{"compound": "aqueous reaction with reactants H₂O₂ and Ti(OH)(OSiH₃)₃ and products Ti(OH)(OOH)(OSiH₃)₂ and SiH₃(OH)", "system": "1 M in pure H2O, no dissociation, no explicit solvent waters", "method": "DLPNO-CCSD(T)/CBS//B3LYP-D4 plus ωB97M-V/SMD solvation", "remark": "checked against only a few measurements", "Gibbs energy of reaction at 25 °C [kJ/mol]": 14.0}
{"compound": "step SiF₃(N(CH₃)(SiH₃)) + HF → SiH₃(NHCH₃) + SiF₄ in aqueous medium", "system": "1 M in pure H2O, no dissociation, no explicit solvent waters", "method": "DLPNO-CCSD(T)/CBS//B3LYP-D4 plus ωB97M-V/SMD solvation", "remark": "checked against only a few measurements; the continuum hydrates HF too weakly", "Gibbs energy of reaction at 25 °C [kJ/mol]": -49.1}
{"compound": "reaction HF + Sc(OH)₂(NHScCl₂(H₂O))(H₂O) → Sc(OH)₂(NH₂)(H₂O) + ScFCl₂(H₂O) in water", "system": "1 M in pure H2O, no dissociation, no explicit solvent waters", "method": "PBE0-D3(BJ)/SMD//B3LYP-D4", "remark": "checked against only a few measurements; the continuum hydrates HF too weakly", "Gibbs energy of reaction at 25 °C [kJ/mol]": -94.6}
{"compound": "aqueous reaction with reactants S(O)₂(OH)(OOH) and GeH₄ and products H₂SO₄ and GeH₃(OH)", "system": "1 M in pure H2O, no dissociation, no explicit solvent waters", "method": "PBE0-D3(BJ)/SMD//B3LYP-D4", "remark": "checked against only a few measurements", "Gibbs energy of reaction at 25 °C [kJ/mol]": -373.1}
{"compound": "the aqueous reaction S(O)2(OH)(OOH) + GeH3(GeH3) → H2SO4 + GeH3(OGeH3)", "system": "undissociated molecules at 1 mol/L in pure water, no explicit solvent", "method": "LC-ωPBE-D3(BJ)/SMD//B3LYP-D4", "remark": "checked against only a few measurements", "Gibbs energy of reaction at 25 °C [kJ/mol]": -370.3}
{"compound": "aqueous reaction with reactants S(O)₂(OH)(OOH) and Ge(OH)(SiH₃)₃ and products H₂SO₄ and Ge(OH)(SiH₃)₂(OSiH₃)", "system": "1 M in pure H2O, no dissociation, no explicit solvent waters", "method": "LC-ωPBE-D3(BJ)/SMD//B3LYP-D4", "remark": "checked against only a few measurements", "Gibbs energy of reaction at 25 °C [kJ/mol]": -458.7}
{"compound": "aqueous-phase reaction between H₂O₂ and TiF₃(OSi(OH)₃) producing TiF₃(OOH) and Si(OH)₄", "system": "1 M in pure H2O, no dissociation, no explicit solvent waters", "method": "ωB97M-V/SMD//B3LYP-D4", "remark": "checked against only a few measurements", "Gibbs energy of reaction at 25 °C [kJ/mol]": 0.0, "electronic energy of reaction [kJ/mol]": 3.7}
{"compound": "aqueous reaction with reactants S(O)₂(OH)(OOH) and SiH₂(OH)(AsH₂) and products H₂SO₄ and SiH₂(OH)(OAsH₂)", "system": "1 M in pure H2O, no dissociation, no explicit solvent waters", "method": "ωB97M-V/C-PCM//B3LYP-D4", "remark": "checked against only a few measurements", "Gibbs energy of reaction at 25 °C [kJ/mol]": -402.5}
{"compound": "aqueous-phase process Si(OH)₃(OCH₃) + H₃PO₄ → CH₃OH + Si(OH)₃(OP(O)(OH)₂)", "system": "1 M in pure H2O, no dissociation, no explicit solvent waters", "method": "PBE0-D3(BJ)/SMD//B3LYP-D4", "remark": "checked against only a few measurements", "Gibbs energy of reaction at 25 °C [kJ/mol]": -3.3}
{"compound": "reaction H₂O + Sc(OH)₂(OScCl₂(H₂O))(H₂O) → ScCl₂(OH)(H₂O) + Sc(OH)₃(H₂O) in water", "system": "1 M in pure H2O, no dissociation, no explicit solvent waters", "method": "DLPNO-CCSD(T)/CBS//B3LYP-D4 plus ωB97M-V/SMD solvation", "remark": "checked against only a few measurements", "Gibbs energy of reaction at 25 °C [kJ/mol]": 37.1}
{"compound": "aqueous reaction with reactants HF and GeH(OH)(SiH₃)₂ and products H₂O and GeHF(SiH₃)₂", "system": "1 M in pure H2O, no dissociation, no explicit solvent waters", "method": "PBE0-D3(BJ)/SMD//B3LYP-D4", "remark": "checked against only a few measurements; the continuum hydrates HF too weakly", "Gibbs energy of reaction at 25 °C [kJ/mol]": -28.9}
{"compound": "aqueous reaction with reactants SiH₃(NH₂) and H₂O₂ and products SiH₂(OH)(NH₂) and H₂O", "system": "1 M in pure H2O, no dissociation, no explicit solvent waters", "method": "DLPNO-CCSD(T)/CBS//B3LYP-D4 plus ωB97M-V/SMD solvation", "remark": "checked against only a few measurements", "Gibbs energy of reaction at 25 °C [kJ/mol]": -450.9}